Computed values

| compound | symmetry | functional | result |
|---|---|---|---|
| CuAsO4 | C2/c, No. 15 | DFT (r2SCAN) | net magnetization 0.00 μ_B/atom |
| HfFe6Al6 | Immm | DFT (r2SCAN) | volume per atom 13.6 Å³ per atom |
| ScZrRu2 | Fm-3m | r²SCAN, from the optical spectrum | Drude plasma energy ħω_p 5.91 eV |
| Sb2SeCl | R-3m | r²SCAN+rVV10 | incompressibility 25 GPa |
| MoTaN | P4/nmm, No. 129 | DFT (r2SCAN) | plasma energy ħω_p (r2SCAN) 5.53 eV; r2SCAN resistivity of a square wire of width 8 nm at 300 K 23.9 μΩ-cm; ρ_ph(77 K) from Ziman's formula with r2SCAN 1.71 μΩ-cm; Drude mean free time of electrons at 300 K from the r2SCAN functional 12.9 fs; temperature coefficient of the phonon-limited resistivity at 300 K in r2SCAN 0.386 % per K; ρ_max/ρ_min over crystal directions 7.36 |
| SnGa2MgN4 | I-42m, No. 121 | PBEsol, with HSE06's band energies | μ(m*_DOS/m_0)^(3/2) for holes 200 cm² V⁻¹ s⁻¹; μ_h ⊥ c (tetragonal, trigonal or hexagonal) 57 cm² V⁻¹ s⁻¹ |
| Ru6NbSc5 | Immm, No. 71 | anisotropic Eliashberg theory in r²SCAN | T_c (anisotropic Eliashberg, r2SCAN, any SOC correction included) 0.0 K |
| MnY2Si2 | C2/m, No. 12 | r²SCAN, with independent particles | extinction coefficient k of the film at 365 nm 2.20; optical constant n of the film at a wavelength of 365 nm 2.56 |